First-principles data

interstitial oxygen in amorphous InGaZnO4, at a site where it rests at charge 0 as a peroxide ion, with O bonded to Ga at 1.99 Å, Zn at 2.06 Å, In at 2.30 Å, and O bonded to Zn at 1.99 Å, Zn at 2.20 Å, Fermi level at the conduction band minimum, against ½O2 by HISS (remark: a learned potential made the glass; not checked against measurements, and a related check on crystals missed; a single hole may be bound too weakly; one site in one model) → formation energy at charge -1 -0.27 eV
amorphous TiO2 film surface with an areal OH density of 4.1/nm², (dimethylamino)trimethylsilane adsorbed, 1.46 nm² cell by transition-state theory on rev-vdW-DF2//r2SCAN+rVV10 (remark: not checked against measurements; one patch of a glass that a learned potential made) → Arrhenius activation energy of molecular desorption at 250 °C 0.85 eV, 150 °C rate constant for desorption as the intact molecule, as log10(k/s⁻¹) 8.9, 250 °C rate constant for desorption as the intact molecule, as log10(k/s⁻¹) 10.9, 350 °C rate constant for desorption as the intact molecule, as log10(k/s⁻¹) 12.2, 450 °C rate constant for desorption as the intact molecule, as log10(k/s⁻¹) 13.1
α-cristobalite SiO2(101) with 4.9 single silanols per nm², reaction O-Hf(NEt2)3* + H2O → O-Hf(NEt2)2(OH)* + HNEt2 (co-reactant's ligand exchange; following O-H* + Hf(NEt2)4 → O-Hf(NEt2)3* + HNEt2; the grafted Hf is bonded to one O and one OH of the surface), 1.63 nm² cell by RPBE//r2SCAN+rVV10 (remark: not checked against measurements) → ΔE_ads before reaction (negative if bound) -0.39 eV, reaction energy from separated reactants to separated products -1.08 eV, reaction energy for the lowest-energy site found, between separated reactants and separated products -1.47 eV, reaction energy from separated reactants to adsorbed products, before desorption -0.48 eV, desorption energy of the gaseous product -0.59 eV
theta-Al2O3, W(i) migration, path: the lowest for long-range travel along one line, charge +2 by PBEsol (remark: a rival form or path lies close; the supercell may bias an open shell's anisotropy; not checked against measurements) → strain derivative of the migration barrier for biaxial strain in the (001) plane (tensile positive) -20 meV/%, change in migration barrier per unit tensile strain, uniaxial stress along [100] -67 meV/%
the gas-phase ligand exchange GeCl4 + SiH2I2 → GeCl3I + SiH2ClI by transition-state theory with Eckart tunneling on CCSD(T)//ωB97X-D3(BJ) (remark: not checked against measurements; its basis overbinds saddles with such heavy atoms, so the barrier is probably too low) → log10 of the high-pressure-limit rate constant (cm³ molecule⁻¹ s⁻¹) at 100 °C -36.6, log10 of the high-pressure-limit rate constant (cm³ molecule⁻¹ s⁻¹) at 200 °C -32.0, log10 of the high-pressure-limit rate constant (cm³ molecule⁻¹ s⁻¹) at 300 °C -29.0, log10 of the high-pressure-limit rate constant (cm³ molecule⁻¹ s⁻¹) at 400 °C -26.9
aqueous [SnF(OH)3]²⁻ ion, seesaw, singlet by B3LYP-D4/C-PCM with no outer waters → highest harmonic vibrational frequency 3794 cm^-1
Ga2O3 with an amorphous structure, O atom (of a hydroxyl; neighbours Ga at 1.85 Å (which has 4 O), Ga at 2.10 Å (5 O); H at 0.978 Å; 0.98 Å from the defect) at interstitial H (charge -1; as a hydroxyl; nearest metals Ga at 2.4 Å, Ga at 2.6 Å, Ga at 2.7 Å, Ga at 2.8 Å and Ga at 2.9 Å) by r2SCAN (remark: not checked against measurements; a learned potential made the glass; metals trap two of the electrons, and in HSE06 such forms are almost never as stable as charge +1; includes a lasting rearrangement of the glass; without the cell's charged background, about 0.2 eV higher per unit of positive charge; with the core hole its sign may differ) → O 1s binding energy shift without final-state effects, relative to the O average in the defect-free film 0.00 eV, initial-state contribution to the O 1s binding energy shift, referenced to the same atom with no defect present 0.44 eV
gaseous ZnCl2(NH3)⁻, doublet, anion of: amminedichlorozinc by ωB97X-D3(BJ) → central atom–ligand distance d(Zn–Cl) 2.346 Å, Zn–N distance 2.245 Å, Cl–Zn–Cl angle 113 °, Cl–Zn–N angle 89 °
GePtSc [Pnma], r2SCAN structure, axes b < a < c by r2SCAN → Sharvin conductance per unit area through the (111) plane 0.481 ×10¹⁵ S/m²
MoH2Cp adsorbed on Mo(110) by rev-vdW-DF2 → shortest adsorbate-surface Mo-Mo bond length 2.49 Å, minimum bond length from adsorbed-species hydrogen to surface molybdenum 1.97 Å, maximum Mo-C bond length within the adsorbate 2.40 Å, longest C-C bond length in the adsorbate 1.43 Å, Mo–H bond length in the adsorbate 1.90 Å
polar orthorhombic (Pca21) HfO2 with Sc on 3.12% of the cation sites and Nb on 3.12% of the cation sites, stress-free, one quasi-random Hf30ScNbO64 cell by r2SCAN (remark: not checked against measurements) → ⟨ε∞⟩ 4.77
bixbyite In2O3 [Ia-3], indium vacancy (V(In)), on the In site with 6 O neighbours at a mean 2.19 Å, net spin 2 μB at charge +1 and 1 μB at charge 0 by HSE06 (remark: the same atoms are lower as another defect) → ΔQ (+1/0) 2.94 amu^½ Å, maximum atomic displacement between charge states +1 and 0 0.17 Å